| Compound | Case | Functional | Remark | Ru 3d5/2 core-level binding energy relative to E<sub>F</sub> (calibrated against one experimental peak) [eV] | Ru 3d5/2 CLS relative to the substrate component [eV] | Initial-state part of BE(Ru 3d5/2) − BE(substrate Ru 3d5/2) [eV] | Final-state (screening) contribution to the Ru 3d5/2 binding energy shift from the substrate line [eV] |
|---|---|---|---|---|---|---|---|
| bare Ru(0001) | surface Ru atom (bonded to 9 Ru, and to N and Zr of the adsorbate; 0.2 Å above the adsorbate-free surface's top heavy atom) beside intact adsorbed Zr(NMe2)4, coverage 0.99 per nm² | r2SCAN ΔSCF on r2SCAN+rVV10 geometries | its lab check passed, but had no case like this | 279.77 | -0.23 | -0.25 | 0.02 |